Computed values

gaseous InMe2I⁻, doublet, anion of: iododimethylindium
functional: ωB97X-D3(BJ)
In–C distance (center to ligand): 2.210 angstrom
In–I separation: 2.826 angstrom
∠C–In–C: 113 deg
minimum bond angle θ(C–In–I): 102 deg
widest C–In–I angle: 103 deg

gaseous In(iPr)3, name: triisopropylindium
functional: ωB97X-D3(BJ)
In–C distance (center to ligand): 2.170 angstrom
smallest angle between two In–C bonds at the same In atom: 119 deg
maximum C-In-C angle: 121 deg

gaseous InMe2(OMe)
functional: PBE0-D3(BJ)
R(In-C), central atom-ligand: 2.136 angstrom
R(In-O), central atom-ligand: 2.006 angstrom
intrinsic atomic orbital charge on the central In: 1.11 e
q(In) of the central atom from Bader analysis: 1.39 e

gas-phase formation of In(SiCl3)(CH3)2 and CH4 from In(CH3)3 and SiHCl3 by silylation
functional: ωB97X-D3(BJ)
first reactant's reacting In–C bond length: 2.15 angstrom
MBO of the reacting In–C bond in reactant 1: 1.03
Hirshfeld atomic charge on indium in reactant 1: 0.60 e
length of the reacting H–Si bond in the second reactant: 1.47 angstrom
Mayer bond index for the H-Si bond that reacts in the second reactant: 0.94

the reactant complex of the gas-phase ligand exchange In(CH3)3 + Al(CH3)2Cl → In(CH3)2Cl + Al(CH3)3, singlet
functional: ωB97X-D3(BJ)
r_In–C (bond cleaved in the reaction): 2.41 angstrom
Mayer bond order (MBO) of the In–C bond cleaved during the reaction: 0.42
r_Al–Cl (bond cleaved in the reaction): 2.15 angstrom
Mayer bond order (MBO) of the Al–Cl bond cleaved during the reaction: 1.09
In–Cl separation for the bond created by the reaction: 3.89 angstrom
Mayer bond order of the new In–Cl bond made by the reaction: 0.00

gaseous InMe2(OSiH3), name: dimethyl(siloxo)indium
functional: ωB97X-D3(BJ)
In–C distance (center to ligand): 2.121 angstrom
In–O separation: 2.012 angstrom
∠C–In–C: 141 deg
minimum bond angle θ(C–In–O): 108 deg
widest C–In–O angle: 111 deg

gaseous In(CH2SiMe3)Cl2, name: dichloro(trimethylsilylmethyl)indium
functional: ωB97X-D3(BJ)
In–C distance (center to ligand): 2.105 angstrom
In–Cl distance (center to ligand): 2.316 angstrom
minimum bond angle θ(C–In–Cl): 124 deg
widest C–In–Cl angle: 125 deg
∠Cl–In–Cl: 111 deg

the gas-phase protolysis In(CH3)3 + HI → In(CH3)2I + CH4
functional: ωB97X-D3(BJ)
first reactant's reacting In–C bond length: 2.15 angstrom
MBO of the reacting In–C bond in reactant 1: 1.03
Hirshfeld atomic charge on indium in reactant 1: 0.60 e
length of the reacting H–I bond in the second reactant: 1.61 angstrom
Mayer bond index for the H-I bond that reacts in the second reactant: 0.99

gaseous InMe(NH3)⁺, doublet, cation of: ammine(methyl)indium
functional: ωB97X-D3(BJ)
In–C separation: 2.202 angstrom
In–N separation: 2.400 angstrom
C–In–N angle: 103 deg

gaseous In(CH2tBu)Cl2⁻, doublet, anion of: dichloro(neopentyl)indium
functional: ωB97X-D3(BJ)
In–C distance (center to ligand): 2.215 angstrom
In–Cl distance (center to ligand): 2.472 angstrom
minimum bond angle θ(C–In–Cl): 103 deg
widest C–In–Cl angle: 112 deg
∠Cl–In–Cl: 104 deg

gaseous InMe2(acac)⁺, doublet, cation of: (acetylacetonato)dimethylindium
functional: ωB97X-D3(BJ)
In–C distance (center to ligand): 2.100 angstrom
In–O distance (center to ligand): 2.314 angstrom
∠C–In–C: 157 deg
C–In–O angle: 99 deg
∠O–In–O: 76 deg

gaseous [InMe2(OMe)]2
functional: PBE0-D3(BJ)
R(In-C), central atom-ligand: 2.145 angstrom
R(In-O), central atom-ligand: 2.175 angstrom
intrinsic atomic orbital charge on the central In: 1.08 e
q(In) of the central atom from Bader analysis: 1.46 e
interatomic distance between the two central atoms: 3.353 angstrom

gaseous In(vinyl)3⁻, doublet, anion of: trivinylindium
functional: ωB97X-D3(BJ)
In–C distance (center to ligand): 2.198 angstrom
smallest angle between two In–C bonds at the same In atom: 108 deg
maximum C-In-C angle: 111 deg

gaseous InEt2Cl, name: chlorodiethylindium
functional: ωB97X-D3(BJ)
In–C distance (center to ligand): 2.135 angstrom
In–Cl separation: 2.366 angstrom
∠C–In–C: 140 deg
C–In–Cl angle: 110 deg

the gas-phase ligand exchange In(CH3)3 + Zn(C2H5)2 → In(C2H5)(CH3)2 + Zn(C2H5)(CH3)
functional: ωB97X-D3(BJ)
first reactant's reacting In–C bond length: 2.15 angstrom
MBO of the reacting In–C bond in reactant 1: 1.03
Hirshfeld atomic charge on indium in reactant 1: 0.60 e
length of the reacting Zn–C bond in the second reactant: 1.96 angstrom
Mayer bond index for the Zn-C bond that reacts in the second reactant: 0.97
q_Hirshfeld(Zn) in reactant 2: 0.48 e

gaseous InMe(NMe2)2
functional: PBE0-D3(BJ)
R(In-C), central atom-ligand: 2.141 angstrom
R(In-N), central atom-ligand: 2.025 angstrom
intrinsic atomic orbital charge on the central In: 1.00 e
q(In) of the central atom from Bader analysis: 1.46 e

gaseous InMe3
functional: PBE0-D3(BJ)
R(In-C), central atom-ligand: 2.163 angstrom
intrinsic atomic orbital charge on the central In: 1.01 e
q(In) of the central atom from Bader analysis: 1.24 e

gaseous [InMe2(OiPr)]2
functional: PBE0-D3(BJ)
R(In-C), central atom-ligand: 2.147 angstrom
R(In-O), central atom-ligand: 2.174 angstrom
intrinsic atomic orbital charge on the central In: 1.05 e
q(In) of the central atom from Bader analysis: 1.47 e
interatomic distance between the two central atoms: 3.359 angstrom

gas-phase ligand exchange InCp + AlCl3 → InCl + AlCpCl2
functional: ωB97X-D3(BJ)
first reactant's reacting In–C bond length: 2.59 angstrom
MBO of the reacting In–C bond in reactant 1: 1.35
Hirshfeld atomic charge on indium in reactant 1: 0.23 e
length of the reacting Al–Cl bond in the second reactant: 2.07 angstrom
Mayer bond index for the Al-Cl bond that reacts in the second reactant: 1.27
q_Hirshfeld(Al) in reactant 2: 0.54 e

the transition state of the gas-phase protolysis In(CH3)3 + HCOOH → In(HCOO)(CH3)2 + CH4, singlet path
functional: ωB97X-D3(BJ)
distance between the In and C atoms of the bond being broken: 2.34 angstrom
Mayer bond order of the scissile indium–carbon bond: 0.57
distance between the H and O atoms of the bond being broken: 1.19 angstrom
Mayer bond order of the scissile hydrogen–oxygen bond: 0.51
incipient In–O bond distance: 2.25 angstrom
forming-bond In-O Mayer BO: 0.39

gaseous InMe3(py), py: pyridine
functional: PBE0-D3(BJ)
R(In-C), central atom-ligand: 2.177 angstrom
R(In-N), central atom-ligand: 2.402 angstrom
intrinsic atomic orbital charge on the central In: 0.92 e
q(In) of the central atom from Bader analysis: 1.29 e

the reactant complex of the gas-phase ligand exchange In(CH3)3 + Zn(C2H5)2 → In(C2H5)(CH3)2 + Zn(C2H5)(CH3), singlet
functional: ωB97X-D3(BJ)
r_In–C (bond cleaved in the reaction): 2.18 angstrom
Mayer bond order (MBO) of the In–C bond cleaved during the reaction: 0.98
r_Zn–C (bond cleaved in the reaction): 2.00 angstrom
Mayer bond order (MBO) of the Zn–C bond cleaved during the reaction: 0.92
In–C separation for the bond created by the reaction: 2.79 angstrom
Mayer bond order of the new In–C bond made by the reaction: 0.09

gaseous InMe2(NSi2H6)⁺, doublet, cation of: (disilylamido)dimethylindium
functional: ωB97X-D3(BJ)
In–C distance (center to ligand): 2.100 angstrom
In–N separation: 2.272 angstrom
∠C–In–C: 158 deg
C–In–N angle: 101 deg

gaseous InMe2(Me-amd), Me-amd: N,N'-dimethylacetamidinato
functional: PBE0-D3(BJ)
R(In-C), central atom-ligand: 2.154 angstrom
shortest In-N distance, centre to ligand: 2.226 angstrom
longest In–N coordination distance at the In center: 2.229 angstrom
intrinsic atomic orbital charge on the central In: 1.01 e
q(In) of the central atom from Bader analysis: 1.41 e